Simulation summary

LDA on r2SCAN+rVV10 geometries run on t-Hf0.5Zr0.5O2 (110) slab in vacuum (P42/nmc, 6 cation layers), hkl relative to a 3.6 Å × 3.6 Å × 5.2 Å cell, alternating Hf and Zr cation planes, each surface covered with 1 NH3 per 26 Å² cell (remark: not checked against measurements; the bare film is only metastable; it may have no barrier to the lower form; only metastable) finished: integral adsorption energy per NH3, starting from the uncovered film (negative for exothermic uptake) = -1.802 eV
PBEsol on r2SCAN geometries run on cubic Mo3Al in Pm-3n, Y diffusion via vacancies, at a Mo lattice site with a paired Mo vacancy, rich limits bounded by the pure elements or by spontaneously forming vacancies, no competing compounds included (remark: the same calculation in r2SCAN missed its lab check; diffusion in real samples may be far faster) finished: Q with thermal equilibrium vacancies (Mo-rich limit) = 6.29 eV, Q with thermal equilibrium vacancies (Al-rich limit) = 5.98 eV
r2SCAN with semicore states run on amorphous InZnO_x (In/Zn = 1/5), In atom (bonded to 5 O at 2.13 to 2.23 Å), defect-free, melt-quenched sample 4 (remark: such values missed their lab check, which had only other elements; a learned potential made the glass; the sign means little, as η is near 1) finished: C_Q (e²qQ/h) of ¹¹⁵In = 151 MHz
HSE06-D3(BJ)//r2SCAN+rVV10 run on hydrogen-passivated Ge(100)-2×1 surface with one hydrogen atom on each dimer atom, etch step (*Ge)2(*GeH)Ge• + CF4(g) → (*Ge)2(*GeH)GeF + CF3(g) (the dangling bond taking F from CF4), supercell cross-section 1.28 nm² (remark: its k-points omit Γ, so the gap may be too wide) finished: lowest unoccupied orbital energy ε_LUMO of the slab relative to E_vac (post-step, any volatile product removed) = -3.67 eV
DFT (PBEsol) run on diffusion of the pair of substitutional Al and a vacancy on Si sites along the (112)[1-10] symmetric tilt grain boundary in C11b WSi2 (remark: not checked against measurements) finished: energy barrier to migration along [1-10] = 2.41 eV, energy barrier to migration along [11-1] = 2.95 eV, excess migration barrier over bulk for the easiest direction = 1.74 eV, migration barrier in the easiest direction minus the bulk's, plus the segregation energy = -0.03 eV
optB88-vdW//rev-vdW-DF2 run on reaction Co(tmeda)* → Co(CH3N(CH3)CH2CHN(CH3)CH3)* + H* on Co/Si-terminated CoSi2(110), tmeda: tetramethylethylenediamine (remark: the same calculation in rev-vdW-DF2 missed its lab check) finished: ETS − EIS, with the adsorbed reactant as initial state = 0.84 eV
HISS run on O_i near the a-Al2O3/a-In3GaZn2O8 interface, 3.6 Å into the amorphous Al2O3 from interface 1, bonded to 1 Al + 1 In + 1 O at charge +1, bonded to 3 Al at charge -2, Fermi level at the VBM of amorphous In3GaZn2O8, against O2 molecules (remark: one site in one model; not checked against measurements) finished: defect formation energy in charge state 0 = 1.35 eV, defect formation energy in charge state -2 = 5.90 eV
r2SCAN meta-GGA run on rutile (titanium dioxide), Pt atom occupying a Ti lattice site, total spin moment of 1 μB in the -1 charge state and 0 μB in the -2 charge state (remark: the spin is unsure; depends on the cell's size; such values missed their lab check) finished: structural relaxation energy of the q = -1 state from the atomic positions of the q = -2 state = 0.32 eV, S (q = -1, from the q = -2 geometry) = 5.0, accepting-mode phonon energy ħΩ for charge state -1, along the -1/-2 configuration coordinate = 27 meV, structural relaxation energy of the q = -2 state from the atomic positions of the q = -1 state = 0.30 eV, S (q = -2, from the q = -1 geometry) = 4.4, accepting-mode phonon energy ħΩ for charge state -2, along the -1/-2 configuration coordinate = 23 meV
RPBE on r2SCAN geometries run on cubic NiAl (nickel monoaluminide) in Pm-3m, Y diffusion via vacancies, Y_Ni + V_Ni start, lowest-energy pair with Y on the Al site, rich limits from the elemental phases or spontaneous vacancy formation, competing phases ignored (remark: the same calculation in r2SCAN missed its lab check; may not be converged with the cell's size; an upper bound; diffusion in real samples may be far faster) finished: Q with thermal equilibrium vacancies (Ni-rich limit) = 2.99 eV, Q with thermal equilibrium vacancies (Al-rich limit) = 1.95 eV
optB86b-vdW on r2SCAN geometries run on cubic Ni3Si (trinickel silicide) in Pm-3m, Ag solute, chemical potentials bounded by the elemental phases or spontaneous vacancy formation, competing compounds not considered (remark: not checked against measurements) finished: equilibrium interstitial diffusion activation energy Q in the Ni-rich limit, measured from its lowest-energy site = 4.82 eV, equilibrium interstitial diffusion activation energy Q in the Si-rich limit, measured from its lowest-energy site = 5.10 eV
r2SCAN on HSE06 geometries run on antiferrodistortive strontium titanate, Sc-Na pair (Sc(Ti)–Na(Sr)), charge -1, spin 1/2, about C1 symmetry, nucleus: O with 2 Ti at 1.92 to 2.01 Å and 2 Sr at 2.65 to 2.71 Å, 2.7 Å from the atom with the most spin (remark: this charge is never the stable one; some of the distortion may be the host's own; in a test radical the isotropic part was over 25% off the all-electron value) finished: isotropic ¹⁷O HFCC = -7.35 MHz, ¹⁷O anisotropic hfi parameter (A∥ − a)/2 = -8.30 MHz
PBEsol ΔSCF on r2SCAN+rVV10 geometries run on bare MgO (100) substrate, Cl atom (in Cl3Si; bonded to Si, and to Mg of the surface; Cl-Si 2.19 Å, Cl-surface Mg 2.67 Å; one of 2 alike) of the adsorbed product of the step Si2Cl6 → SiCl3* + SiCl3* (SiCl3 = trichlorosilyl), 0.71 nm⁻² coverage (remark: not checked against measurements; the product may have lower forms) finished: chemical shift ΔEb of the chlorine 2p3/2 binding energy relative to chlorine bonded to silicon in Si2Cl6 vapour = -3.16 eV
DFT-LDA run on zirconium-doped wurtzite AlN (6.25% of the cation sites) with 2.08% compensating cation vacancies, ε = 0% (biaxial), (0001) film, Al44Zr3N48 SQS supercell, collective wurtzite-to-wurtzite inversion via the layered-hexagonal geometry (remark: the same calculation in r2SCAN+rVV10 missed its lab check; real films switch at far lower fields) finished: intrinsic coercive field for forward switching, from the steepest slope of the energy path = 28.8 MV/cm, intrinsic Ec from the steepest slope of the path (backward) = 28.9 MV/cm
PBEsol ΔSCF on r2SCAN+rVV10 geometries run on bare Mo(110), C atom (bonded to 3 H and C; one of 3 alike) of intact adsorbed tBuOH, coverage 0.89 per nm² (remark: not checked against measurements) finished: core-level C 1s binding-energy shift (relative to C bonded to 3 H and C in gaseous tBuOH, after adding the adsorbate-free surface's work function) = -0.92 eV
r2SCAN+rVV10 run on SiH(NMe2)3 adsorbed on bare Ta(110), coverage 0.81 per nm², reacted: split into SiC6H18N3 (on Ta) and H (on Ta), 1 Si-H bond opened (remark: this method missed its lab check; other products may be lower) finished: reaction energy for chemisorption from the gas, with reaction at the surface (negative = exothermic) = -3.79 eV
rev-vdW-DF2 run on bare Ni(111), ordered monolayer of the alkyne C20H38 (R-C≡CH → RCC* + ½ H2, R = octadecyl), 3.85 molecules per nm², 1 per cell (remark: this kind of calculation missed its lab check; such tilts were far too large) finished: cant angle of the chains from the surface normal = 46 degrees
optB88-vdW on rev-vdW-DF2 geometries run on bare ZrN(100), ordered monolayer of the carboxylic acid C11H5F17O2 (R-COOH → RCOO* + ½ H2, R = 1H,1H,2H,2H-perfluorodecyl), 2.73 molecules per nm², 2 per cell (remark: not checked against measurements; noisy by about 0.05 eV) finished: work function Φ of the uncoated substrate = 2.71 eV
r2SCAN meta-GGA run on C on O's site with added H near the interface of amorphous Al2O3 on bixbyite In2O3(001), 2.5 Å into the bixbyite In2O3 from interface 1 (remark: one site in one model; a metastable level in HSE06; includes a wider rearrangement of the stack; the same calculation in HSE06 missed its lab check) finished: (+2/+1) charge-transition level measured from the valence-band top of bixbyite In2O3 = 1.57 eV
HSE06 hybrid DFT run on m-hafnium oxide, F-Ba pair (F(O)–Ba(Hf)), O site with 3 Hf ligands, mean bond length 2.08 Å, net spin moment 0 μB when the charge is +1 and 1 μB when it is 0 (remark: one charge is never the lowest (negative U); the host also self-traps holes; from an extrapolated curve; such barriers missed their lab check, and real ones can be far lower) finished: activation barrier for capture of a hole at charge 0, Marcus model = 0.25 eV
LAK on r2SCAN geometries run on GaAlAs2 (P-4m2) with Zn on 12.5% of the Al sites (1.4×10²¹ cm⁻³), ordered alloy, periodic array of neutral dopants, at the undoped r2SCAN lattice, no spin-orbit coupling (remark: the same calculation in HSE06 missed its lab check) finished: rigid-band optical effective mass of the undoped host along the c axis at the same hole density = 0.527 m_e, optical mass for E ⊥ c in the rigid-band model of the undoped crystal at matched hole density = 0.525 m_e
r2SCAN+rVV10 run on short-circuited stack of SrO-terminated SrRuO3(001) bottom electrode, tetragonal P4mm PbTiO3 (001) film and Pt(001) top electrode, 17 cation planes thick, ending in TiO2, cubic perovskite SrRuO3 and fcc Pt strained to fit the film, abrupt single-domain model, polarized away from the top interface, reached by spontaneous reversal from the opposite polarity, at the interface that the polarization points toward (remark: not checked against measurements; the film reconstructed here) finished: distance between the film's outermost cation plane and the first electrode plane = 1.94 angstrom, buckling of the interfacial electrode plane = 0.29 angstrom, total Bader charge in the interface-side half of the electrode slab = -0.17 e/nm², average Bader charge of the film's outermost O atoms = -1.29 e, greatest out-of-plane protrusion of the film's O atoms past its interfacial cation layer = -0.20 angstrom
DD-PBE0 on HSE06 geometries run on alpha-quartz SiO2 in P3221, Ga on Si's site next to interstitial Na, charge +1, spin 1/2, about C1 symmetry, nucleus: Ga with 4 O at 1.75 to 1.97 Å, part of the defect, 1.97 Å from the atom with the most spin (remark: HSE06, which gave the structure, may spread the hole too far; the isotropic part lacks core polarization) finished: gallium-69 contact hyperfine constant = -53.9 MHz, axial hyperfine coupling constant b of ⁶⁹Ga (with A∥ = a + 2b) = -1.18 MHz
r2SCAN-D4//rev-vdW-DF2 run on sublimation 1/2 Ti2(C7H17N2O)2(OiPr)6(s) → TiC16H38N2O4(g) (C7H17N2O has SMILES CN(C)CC([O-])CN(C)C), molecular crystal (hypothetical), prototype: Zr analogue, space group: C2/c, f.u. per primitive cell: 4, disorder: approximated by an ordered model (remark: the same calculation in rev-vdW-DF2 missed its lab check on differences between like compounds; the molecule's bonding changes as it leaves the crystal) finished: vibrationless sublimation energy Δ_subE at 0 K = 92.6 kJ/mol, enthalpy of sublimation at 298 K, estimated as the static sublimation energy minus 2RT = 87.7 kJ/mol
r2SCAN meta-GGA run on amorphous InGaO_x (In/Ga = 1/1), O atom (bonded to 2 In and 1 Ga; 3.06 Å from the defect) at interstitial H (charge +1; as a hydroxyl; nearest metals In at 2.5 Å, Ga at 2.7 Å, In at 2.7 Å, In at 2.8 Å and Ga at 2.9 Å) (remark: not checked against measurements; a learned potential made the glass; without the cell's charged background, about 0.2 eV higher per unit of positive charge; with the core hole its sign may differ) finished: initial-state O 1s binding energy relative to the average for oxygen in the defect-free film = -0.34 eV, initial-state contribution to the O 1s binding energy shift, referenced to the same atom with no defect present = 0.08 eV
r2SCAN ΔSCF on r2SCAN+rVV10 geometries run on H/Ru(0001) (1 ML, fcc hollow), C atom (in C12H33HfN4, which has no bond to the surface; bonded to 3 H and N; C-N 1.45 Å; one of 3 alike) of reacted Hf(NEtMe)4 (turned into C12H33HfN4 (with H from the slab, with no bond to the surface)), 0.63 nm⁻² coverage (remark: not checked against measurements; other products may be lower) finished: initial-state part of the C 1s shift (relative to C bonded to 3 H and N in gaseous Hf(NEtMe)4, a mean over 4 such atoms, after adding the adsorbate-free surface's work function) = 2.01 eV
r2SCAN+rVV10 run on bare Ir(111), band of the bend of IrH bonded to 9 Ir and Si (one mode per cell) at the reacting site after the step SiH2Cl* → SiH2* + Cl* (earlier: SiH2Cl2 dissociates at its bond to Cl), 1.0 nm² cell (remark: not checked against measurements; one H had left the Si atom beforehand, which the equation doesn't show; the product may have lower forms) finished: absolute IR intensity A per cell (E-field perpendicular to the surface) = 0.0 km/mol
r2SCAN+rVV10 run on LiF(100) slab, ligand transfer F* + SiI(CH3)3 → I* + SiF(CH3)3, which hands I to a top Li atom (originally bonded to 5 F), 1.18 nm^2 surface supercell finished: TS Bader partial charge on the reacting Li atom = 0.91 e, TS Bader partial charge on the reacting F atom = -0.93 e, TS Bader partial charge on the reacting Si atom = 2.83 e, TS Bader partial charge on the reacting I atom = -0.66 e
ωB97M-V/C-PCM//B3LYP-D4 run on aqueous-phase reaction of HF plus HCl with the low-k SiCOH model cluster Si(CH3)(OH)2–OSi(OH)3 that breaks the Si–O bond, 3 extra explicit H2O, [preassociated etchant] = 1 M, associative mechanism (remark: this method missed its lab check) finished: Δ‡G at 25 °C (greatest increase from the reactants or any preceding local minimum) = 42.8 kJ/mol, log10 of the per-bond transition state theory rate in s⁻¹ at 25 °C with 1 M preformed etchant complex = 5.3
DLPNO-CCSD(T)/CBS//B3LYP-D4 plus ωB97M-V/SMD solvation with no outer waters run on the aqueous equilibrium [NbO(O2)2(H2O)2]⁻ + H2O2 ⇌ [Nb(O2)3(H2O)2]⁻ + H2O, ligand, in any protonation state: peroxide (remark: not checked against measurements, and ωB97M-V/SMD's mean absolute error on binding constants is 9.3 log units) finished: log10 equilibrium constant (25 °C) = 3.7
r2SCAN+rVV10 run on β-Si3N4(0001) bearing 6.0 NH2 groups and 6.0 NH groups per nm², reaction N-SiHCl2* + NH2 → N-SiHCl(NH2)* + Cl (ligand's substitution by a radical; following N-H* + SiHCl3 → N-SiHCl2* + HCl; the grafted Si is bonded to one NH of the surface), periodic surface cell, 1.50 nm² (remark: an electron probably moves on adsorption; the surface has already gained unpaired spins) finished: zero-point vibrational energy (ZPVE) correction to the barrier height, measured from the adsorbed state = -0.08 eV, change in the pre-reaction adsorption energy on including ZPE = 0.20 eV
r2SCAN on HSE06 geometries run on rutile SnO2 in P42/mnm, Y on Sn's site, charge 0, spin 1/2, about Cs symmetry, nucleus: O with 3 Sn at 2.06 to 2.10 Å, 2.84 Å from the atom with the most spin, mean of 2 alike finished: nuclear quadrupole coupling constant of ¹⁷O = 5.72 MHz, atomic spin population (Voronoi partitioning) = 0.040 electrons
r2SCAN meta-GGA run on orthorhombic NiSi (nickel monosilicide) in Pnma, C interstitial defect, p(CH4) = p(H2) = 1 bar, assuming no compound formation (remark: not checked against measurements) finished: log₁₀ ceq (dissolved C atoms per host atom, T = 100 °C) = -50.1, log₁₀ ceq (dissolved C atoms per host atom, T = 400 °C) = -25.5, log₁₀ ceq (dissolved C atoms per host atom, T = 800 °C) = -13.8